Simulation summary

Compound & System & Functional & Remark & Result \\
\hline
(CH₃)₂NNH₂* → CH₃N(CH₂)NH₂* + H* on Ru(0001) with 1.9 nm⁻² of preadsorbed 1,3-cyclohexadiene & 1.59 nm² cell, chd: 1,3-cyclohexadiene & harmonic transition-state theory on optB88-vdW//rev-vdW-DF2 & the same calculation in rev-vdW-DF2 missed its lab check on clean surfaces' barriers; any barrier to entering the layer is left out; may be too fast, as any rise to the separated fragments isn't counted & log10(s_r) at 300 °C, with s_r the reactive sticking coefficient without blocking by the layer 0.0 \\
N(CH₃)₂ ligand loss, Al(N(CH₃)₂)2(C5H4Et)(ads) → Al(N(CH₃)₂)(C5H4Et)(ads) + N(CH₃)₂(ads), on the mixed Al/Ru-terminated RuAl(110) surface & - & harmonic transition-state theory on RPBE//rev-vdW-DF2 & - & log₁₀ of the surface reaction probability per collision from the gas phase at 300 °C -9.8 \\
CH₃CH(CH₃)OH* → CH₃CH(CH₃)O* + H* on Rh(111) with 2.5 Me-amd per nm² & 1.57 nm² cell, Me-amd: N,N'-dimethylacetamidinate & harmonic transition-state theory on r2SCAN+rVV10//rev-vdW-DF2 & the same calculation in rev-vdW-DF2 missed its lab check on clean surfaces' barriers; any barrier to entering the layer is left out; the slab's lower magnetic state isn't used; may be too fast, as any rise to the separated fragments isn't counted & log10(s_r) at 300 °C, with s_r the reactive sticking coefficient without blocking by the layer -0.6 \\
decomposition of surface-bound MoO₂Br₂ to surface-bound MoOBr₂ and O on Mo(110) with 10.7 coadsorbed CO per nm² & slab cell with a surface area of 1.12 nm² & harmonic transition-state theory on RPBE//rev-vdW-DF2 & the saddle has no imaginary mode on a rigid slab; any barrier to entering the layer is left out; may be too fast, as any rise to the separated fragments isn't counted; further bonds break past the saddle & log10(s_r) at 300 °C, with s_r the reactive sticking coefficient without blocking by the layer -31.1 \\
reaction Pt(CH3)3(Cp)* → Pt(CH2)(CH3)2(Cp)* + H* on Si-terminated PtSi(011) (axes b < a < c) precovered with 17.7 Pt per nm² & slab cell with a surface area of 1.58 nm² & harmonic transition-state theory on RPBE//rev-vdW-DF2 & the barrier may be far too high, as the path may not begin at the reactant's lowest pose; may be too fast, as any rise to the separated fragments isn't counted & log₁₀ of the surface reaction probability per collision from the gas phase at 300 °C -10.5 \\
the reaction CoCp(CO)2* → Co(cyclo[CCHCHCHCH])(CO)2* + H* on Co/Si-terminated CoSi(100) precovered with 6.4 Cl per nm² & 1.56 nm² cell & harmonic transition-state theory on r2SCAN+rVV10//rev-vdW-DF2 & the same calculation in rev-vdW-DF2 missed its lab check on clean surfaces' barriers; the energy of spin polarization is rev-vdW-DF2's; any barrier to entering the layer is left out; the slab's lower magnetic state isn't used; may be too fast, as any rise to the separated fragments isn't counted & log10(s_r) at 300 °C, with s_r the reactive sticking coefficient without blocking by the layer 0.0 \\
reaction Si2H6* → 2 SiH3* on Ni/Si-terminated NiSi(111) precovered with 1.9 (EtCp) per nm² & slab cell with a surface area of 1.54 nm² & harmonic transition-state theory on RPBE//rev-vdW-DF2 & the barrier may be far too high, as the top wasn't joined to the reactant; any barrier to entering the layer is left out; no saddle, as the path falls straight to the products & log10(s_r) at 300 °C, with s_r the reactive sticking coefficient without blocking by the layer -15.3 \\
elementary step CH₃CH₂I* → C₂H₅* + I* on Ir(111) precovered with 1.9 cyclopentadienyl groups per nm² & slab cell with a surface area of 1.61 nm² & harmonic transition-state theory on rev-vdW-DF2 & this method missed its lab check on clean surfaces' barriers; the layer has a lower arrangement that the search missed; any barrier to entering the layer is left out; further bonds break past the saddle & log10(s_r) at 300 °C, with s_r the reactive sticking coefficient without blocking by the layer 0.0 \\
splitting of surface-bound SiH₃N(CH₃)₂ into adsorbed SiH₂N(CH₃)₂ and one hydrogen adatom on the silicon-terminated (110) face of Mo₃Si precovered with 16.3 oxygen atoms per square nanometer & slab cell with a surface area of 1.35 nm² & harmonic transition-state theory on r2SCAN+rVV10//rev-vdW-DF2 & the same calculation in rev-vdW-DF2 missed its lab check on clean surfaces' barriers; the surface itself rearranges; counts from the reactant's rearranged layer; the top may be too high, as its layer is in a higher form than the reactant's; the search may have missed a lower arrangement of the layer; may include a further rebuilding of the surface; any barrier to entering the layer is left out; may be too fast, as any rise to the separated fragments isn't counted & log10(s_r) at 300 °C, with s_r the reactive sticking coefficient without blocking by the layer 0.0 \\
reaction Co(Me-amd)2* → Co(Me-amd)* + Me-amd* on Si-terminated CoSi2(111) precovered with 2.0 Me-amd per nm² & 1.49 nm² cell, Me-amd: N,N'-dimethylacetamidinate & harmonic transition-state theory on RPBE//rev-vdW-DF2 & the layer rearranges into a higher form than its reference, and a lower one may exist; no saddle was found on the path; may be too fast, as any rise to the separated fragments isn't counted & log10(s_r) at 300 °C, with s_r the reactive sticking coefficient without blocking by the layer -23.3 \\
dissociation RuCl₂(CO)₃* → RuCl(CO)₃* + Cl* on the mixed Ru/Si-terminated RuSi(110) surface (CsCl structure) precovered with 6.2 CH₃ per nm² & slab cell with a surface area of 0.97 nm² & harmonic transition-state theory on optB88-vdW//rev-vdW-DF2 & the same calculation in rev-vdW-DF2 missed its lab check on clean surfaces' barriers; the barrier may be too high, as the path starts above the reactants' lowest state; the saddle has no imaginary mode on a rigid slab; the surface itself rearranges; the layer rearranges into a higher form than its reference, and a lower one may exist; may be too fast, as any rise to the separated fragments isn't counted & log10(s_r) at 300 °C, with s_r the reactive sticking coefficient without blocking by the layer -2.1 \\
reaction Sc(Me-amd)3* → Sc(CH3NC(CH3)NCH2)(Me-amd)2* + H* on Al/Sc-terminated Al3Sc(111) precovered with 6.9 CH3 per nm² & 2.03 nm² cell, Me-amd: N,N'-dimethylacetamidinate & harmonic transition-state theory on RPBE//rev-vdW-DF2 & may be too fast, as any rise to the separated fragments isn't counted & log10(s_r) at 300 °C, with s_r the reactive sticking coefficient without blocking by the layer -29.7 \\
the reaction SiH2I2* → SiH2I* + I* on Si-terminated NiSi2(111) precovered with 1.7 PF3 per nm² & 1.15 nm² cell & harmonic transition-state theory on optB88-vdW//rev-vdW-DF2 & the same calculation in rev-vdW-DF2 missed its lab check on clean surfaces' barriers; any barrier to entering the layer is left out; only an estimate, as no saddle converged & log10(s_r) at 300 °C, with s_r the reactive sticking coefficient without blocking by the layer 0.0 \\
splitting of surface-bound Al(CH₃)₂Cl into adsorbed Al(CH₃)₂ and one chlorine adatom on the aluminum-terminated (110) face of Al₃Ti precovered with 8.6 bromine atoms per square nanometer & slab cell with a surface area of 1.4 nm² & harmonic transition-state theory on rev-vdW-DF2 & this method missed its lab check on clean surfaces' barriers; the layer has a lower arrangement that the search missed; the surface itself rearranges; counts from the reactant's rearranged layer; the top may be too high, as its layer is in a higher form than the reactant's; may include a further rebuilding of the surface; may be too fast, as any rise to the separated fragments isn't counted & log10(s_r) at 300 °C, with s_r the reactive sticking coefficient without blocking by the layer -15.8 \\
splitting of AlH(CH₃)₂* into AlH(CH₃)* and CH₃* on the aluminum-terminated (110) face of Al₃Ta already carrying 17.9 adsorbed tantalum atoms per square nanometer & slab cell with a surface area of 1.4 nm² & harmonic transition-state theory on RPBE//rev-vdW-DF2 & the barrier may be too high, as the path starts above the reactants' lowest state; further bonds break past the saddle & log₁₀ of the surface reaction probability per collision from the gas phase at 300 °C 0.0 \\
MoO₂Cl₂(ads) → MoOCl₂(ads) + O(ads) on MoSi₂(112) (tetragonal, Si termination, Cl precoverage 4.8 nm⁻²) & slab cell with a surface area of 1.24 nm² & harmonic transition-state theory on r2SCAN+rVV10//rev-vdW-DF2 & the same calculation in rev-vdW-DF2 missed its lab check on clean surfaces' barriers; the saddle has no imaginary mode on a rigid slab; the surface itself rearranges; the layer rearranges into a higher form than its reference, and a lower one may exist; may be too fast, as any rise to the separated fragments isn't counted & log10(s_r) at 300 °C, with s_r the reactive sticking coefficient without blocking by the layer 0.0 \\
the reaction AlI3* → AlI2* + I* on Al/Rh-terminated RhAl(110) precovered with 15.8 Rh per nm² & 1.01 nm² cell & harmonic transition-state theory on RPBE//rev-vdW-DF2 & the surface itself rearranges; may be too fast, as any rise to the separated fragments isn't counted & log₁₀ of the surface reaction probability per collision from the gas phase at 300 °C 0.0 \\
the reaction TaF5* → TaF4* + F* on Si-terminated TaSi2(10-12) precovered with 6.5 I per nm² & 1.53 nm² cell & harmonic transition-state theory on r2SCAN+rVV10//rev-vdW-DF2 & the same calculation in rev-vdW-DF2 missed its lab check on clean surfaces' barriers; the search may have missed a lower arrangement of the layer; may be too fast, as any rise to the separated fragments isn't counted & log10(s_r) at 300 °C, with s_r the reactive sticking coefficient without blocking by the layer -13.2 \\
reaction Ni(CO)4* → Ni(CO)3* + CO* on Ni-terminated δ-Ni2Si(100) (axes b < a < c) precovered with 22.9 Ni per nm² & slab cell with a surface area of 1.05 nm² & harmonic transition-state theory on rev-vdW-DF2 & this method missed its lab check on clean surfaces' barriers; may be too fast, as any rise to the separated fragments isn't counted & log₁₀ of the surface reaction probability per collision from the gas phase at 300 °C 0.0 \\
reaction TiCpCl3* → TiCpCl2* + Cl* on Al-terminated γ-TiAl(110) precovered with 17.5 Al per nm² & slab cell with a surface area of 1.37 nm² & harmonic transition-state theory on rev-vdW-DF2 & this method missed its lab check on clean surfaces' barriers; may be too fast, as any rise to the separated fragments isn't counted & log₁₀ of the surface reaction probability per collision from the gas phase at 300 °C 0.0 \\
chlorine transfer to the surface (SiHCl₃* → SiHCl₂* + Cl*) on tetragonal WSi₂(112) with Si termination and an initial Si adatom density of 14.5 nm⁻² & slab cell with a surface area of 1.24 nm² & harmonic transition-state theory on optB88-vdW//rev-vdW-DF2 & the same calculation in rev-vdW-DF2 missed its lab check on clean surfaces' barriers; the search may have missed a lower arrangement of the layer; the saddle is mainly another motion than the bond's breaking & log₁₀ of the surface reaction probability per collision from the gas phase at 300 °C -2.7 \\
decomposition of surface-bound SiHCl₃ to surface-bound SiHCl₂ and Cl on Si-terminated MnP-type RhSi(011) (b < a < c) bearing a F precoverage of 10.1 per nm² & slab cell with a surface area of 1.58 nm² & harmonic transition-state theory on rev-vdW-DF2 & this method missed its lab check on clean surfaces' barriers; the layer has a lower arrangement that the search missed; the surface itself rearranges; counts from the reactant's rearranged layer; the top may be too high, as its layer is in a higher form than the reactant's; may include a further rebuilding of the surface & log10(s_r) at 300 °C, with s_r the reactive sticking coefficient without blocking by the layer -17.5 \\